Calculated properties

Compound; Space group; Case; Theory; Remark; Result
reaction Ru(EtCp)(dmpd)(g) + 6 HCHO(g) → Ru(s) + 7 C2H2(g) + 6 CO(g) + 9 H2(g); -; dmpd: 2,4-dimethylpentadienyl; r2SCAN+rVV10//rev-vdW-DF2; this method missed its lab check, putting depositions too far uphill; "electronic reaction energy ΔEr 21.34 eV; Gibbs free energy change at 200 °C for gaseous reactants and products each at 1 bar 8.74 eV; Gibbs free energy change at 300 °C for gaseous reactants and products each at 1 bar 6.59 eV; Gibbs free energy change at 400 °C for gaseous reactants and products each at 1 bar 4.42 eV"
gaseous GeCl2(OH2); -; name: aquadichlorogermanium; binary-encounter-Bethe (BEB) theory on Hartree-Fock orbitals with an ωB97M-V threshold; not checked against measurements; "electron collisional ionisation rate coefficient in a Maxwellian plasma with kT_e = 2 eV 2.9e-16 m³/s; electron collisional ionisation rate coefficient in a Maxwellian plasma with kT_e = 3 eV 2.5e-15 m³/s; electron collisional ionisation rate coefficient in a Maxwellian plasma with kT_e = 5 eV 1.6e-14 m³/s; electron collisional ionisation rate coefficient in a Maxwellian plasma with kT_e = 10 eV 8.5e-14 m³/s"
AuCu3-type YSn3; Pm-3m, No. 221; structure optimized with r2SCAN; DFT (r2SCAN); -; vF (Fermi-surface average) 10.9 ×10⁵ m/s
adsorbate-free W(110); -; "C atom (bonded to H, 2 C and Ru; one of 5 alike) of intact adsorbed RuCp2, adsorbate coverage of 0.88 per nm²"; RPBE ΔSCF on r2SCAN+rVV10 geometries; "not checked against measurements; partly dissociated, with a bond stretched by over 18%"; vacuum-referenced C 1s binding-energy shift (work function of the adsorbate-free surface added) vs. C bonded to H, 2 C and Ru in gas-phase bis(cyclopentadienyl)ruthenium -0.83 eV
gas-phase WCl5⁺ production via e⁻ + WCl5(OH) → WCl5⁺ + OH + 2e⁻; -; -; B2GP-PLYP-D3(BJ)//ωB97X-D3(BJ); not checked against measurements; thermodynamic threshold (T = 0 K) 11.43 eV
gaseous BO(OH); -; name: hydroxooxoboron; binary-encounter-Bethe (BEB) theory on Hartree-Fock orbitals with an ωB97M-V threshold; not checked against measurements; "electron collisional ionisation rate coefficient in a Maxwellian plasma with kT_e = 2 eV 3e-17 m³/s; electron collisional ionisation rate coefficient in a Maxwellian plasma with kT_e = 3 eV 3.7e-16 m³/s; electron collisional ionisation rate coefficient in a Maxwellian plasma with kT_e = 5 eV 3.3e-15 m³/s; electron collisional ionisation rate coefficient in a Maxwellian plasma with kT_e = 10 eV 2.2e-14 m³/s"
4H-SiC; P63mc; Cl on C's site, 4H polytype, charge 0, spin 1/2, on the hexagonal site of C, about Cs symmetry, nucleus: Cl with 3 Si at 2.20 to 2.51 Å, part of the defect, 2.51 Å from the atom with the most spin; DD-PBE0 on HSE06 geometries; -; "eQV_zz/h for ³⁵Cl 19.6 MHz; spin density integrated over the atom's Voronoi cell 0.017 electrons"
CH3NCH2(a) → CH3NCH(a) + H(a) on the Ir(111) facet; -; -; optB88-vdW//rev-vdW-DF2; not checked against measurements; ΔE_rxn (species adsorbed separately) -0.27 eV
gas-phase reaction Mn(MeCp)(CO)3 + H2O → Mn(OH)(CO)3 + MeCpH; -; -; CCSD(T)//PBE0-D3(BJ); "not checked against measurements; a large T1 diagnostic"; ΔH_298K for the reaction 222.9 kJ/mol
CH3CHCH2(a) → CH3CHCH(a) + H(a) on the Rh(111) facet; -; -; RPBE//rev-vdW-DF2; not checked against measurements; ΔE_rxn (species adsorbed separately) -0.02 eV
gas-phase dissociative ionization e⁻ + MoCl4(NCMe) → MoCl3(NCMe)⁺ + Cl + 2 e⁻; -; NCMe: acetonitrile; r2SCAN-D4//ωB97X-D3(BJ); not checked against measurements; thermodynamic threshold (T = 0 K) 10.32 eV
clean (110) surface of tungsten in comparison with amorphous SiO2 bearing 4.1 OH per square nanometer; -; "initial uptake of HfCl4 after the inhibitor butanoic acid (100 Pa; a layer with a one-molecule gap in each cell wherever it stays), precursor pressure at the surface 10 Pa"; transition-state theory on rev-vdW-DF2//r2SCAN+rVV10 (no better than guessing on published processes); "this method missed its lab check on sticking probabilities; first steps on ideal surfaces, not a film's selectivity; one patch of a glass that a learned potential made; the limits are for a further step that takes 1 s or no time; the slab has a lower form; this approach missed its lab check on selectivity; uptake on SiO2 is rough; uptake on W(110) is rough"; "lower limit of log10 of the uptake-rate ratio W(110)/SiO2 at 350 °C -2.1; log10(uptake rate on W(110) / uptake rate on SiO2) at 350 °C, upper limit 0.0"
a-InGaO (In:Ga = 1:1); -; "In atom (neighbours O at 2.13, 2.19, 2.20 and 2.37 Å; nearest metal Ga at 3.13 Å; 2.01 Å from the defect) with the most spin in its sphere at an O vacancy (charge +1; the missing O was bonded to 2 In and 1 Ga; nearest metals In at 2.0 Å, Ga at 3.1 Å, In at 3.1 Å, Ga at 3.2 Å and Ga at 3.2 Å)"; HSE06 on r2SCAN geometries; "not checked against measurements; a learned potential made the glass; this method's Ga and In couplings were 30 to 70% too small in two measured radicals; the isotropic part lacks core polarization; this form is never the stable one in HSE06"; "isotropic hyperfine constant A_iso of ¹¹⁵In 7983 MHz; ¹¹⁵In HFCC (smallest-magnitude principal component) 7882 MHz; second-strongest principal hyperfine coupling to the indium-115 nucleus 7892 MHz; ¹¹⁵In hyperfine interaction along the principal axis of strongest coupling 8174 MHz"
macedonite (PbTiO3); -; point defect Ge_Pb; r2SCAN with HSE06 band edges; "a charge may not be stable; such peaks were too low in GaN"; photoluminescence peak energy for radiative recombination of a conduction-band electron with the defect in charge state +1 0.84 eV
Si0.5Ge0.5(100)-(2×1) with the dangling bond of every dimer atom saturated by one H; -; "Mo atom (in Cl2HMoO; bonded to O, H and 2 Cl, and to Ge of the surface) of reacted MoO2Cl2 (split into Cl2HMoO (with H from the slab, on Ge) and O (on Si)), adsorbate coverage of 0.82 per nm²"; HSE06 ΔSCF on r2SCAN+rVV10 geometries; "its lab check passed, but had no case like this; one random arrangement of the alloy; its calibration, in a metal, may not carry over; other products may be lower; less sure, as electrons probably drifted into a level that the hole pulls down; less sure for a transition metal in a compound"; Mo 3d5/2 binding energy (referenced to the vacuum level of the adsorbate-free surface, calibrated to one measured line) 235.65 eV
amorphous InGaZnO4 generated with a cooling rate of 3 K/ps; -; "Zn atom (bonded to 4 O; 2.92 Å from the defect) at an O vacancy (charge 0; the missing O was bonded to 1 In, 1 Ga and 2 Zn; nearest metals Zn at 1.7 Å, Ga at 1.8 Å, Zn at 2.3 Å, In at 2.4 Å and Zn at 2.9 Å)"; LAK on r2SCAN geometries; "such values missed their lab check; a learned potential made the glass"; ⁶⁷Zn quadrupole coupling constant (C_Q) -20.8 MHz
gaseous ZrFCl2; -; name: dichlorofluorozirconium; CCSD(T)//ωB97X-D3(BJ); -; vertical IP 8.13 eV
gaseous CH3SS; -; -; ωB97M-V//ωB97X-D3(BJ); not checked against measurements; adiabatic electron affinity (EA_a) 1.70 eV
an antiparallel bilayer of MoSe2 on WSe2 in AbA AcA stacking; -; sites lettered from the bottom, anions in capitals, strained to a common lattice; HSE06-D3(BJ) on r2SCAN+rVV10 geometries; not checked against measurements; dipole potential step (upper vacuum relative to lower vacuum) -10.8 mV
amorphous-phase In2O3; -; "O atom (bonded to 3 In; 2.82 Å from the defect) at interstitial H (charge -1; as H on metal; nearest metals In at 1.8 Å, In at 2.0 Å, In at 3.1 Å, In at 3.4 Å and In at 3.4 Å)"; DFT (r2SCAN); "such values missed their lab check; a learned potential made the glass; usually not the lowest form at this charge; includes a lasting rearrangement of the glass"; "oxygen-17 quadrupolar coupling C_Q 4.47 MHz; electric-field-gradient (EFG) asymmetry η 0.44"
amorphous Al2O3 with 7.2 OH per 100 Å² of surface; -; "reaction MoCl5 → MoCl4* + Cl* at a full inhibitor layer of dichlorodimethylsilane (bound by SiMe2Cl2 + H* → SiC2H6Cl* + HCl; 3.6 per nm²), less one molecule per cell,, 1.11 nm² supercell"; optB88-vdW//r2SCAN+rVV10; "not checked against measurements; in the adsorbed product the ligand only bridges to the surface; one patch of a glass that a learned potential made; the slab has a lower form"; ΔEr for forming the adsorbed products from the non-interacting reactants -0.29 eV
free pair of neutral scandium and xenon atoms; -; energies in the center-of-mass system, classical scattering by the repulsive branch of the lowest state identified; scalar-relativistic MP2; not checked against measurements; "transport cross-section σtr at E = 100 eV 5.15 Å²; transport cross-section σtr at E = 300 eV 3.02 Å²; transport cross-section σtr at E = 1000 eV 1.50 Å²; transport cross-section σtr at E = 3000 eV 0.750 Å²"
(10-14) NiCl2; -; reaction Ni* + Cl* + Htfac(g) → Ni(tfac)* + HCl(g) (tfac = trifluoroacetylacetonate) at a top Ni atom (originally bonded to 5 Cl), 1.44 nm² surface cell; HSE06-D3(BJ)//r2SCAN+rVV10; not checked against measurements; reaction energy of ligand uptake 0.32 eV
aqueous-phase deprotonation step [Fe(OH)2(H2O)3] → [Fe(OH)3(H2O)]⁻ + H2O + H⁺; -; -; ωB97M-V/C-PCM//B3LYP-D4 with no outer waters and a literature proton hydration energy; the same calculation in ωB97M-V/SMD missed its lab check; ionisation constant pKa at 25 °C 14.0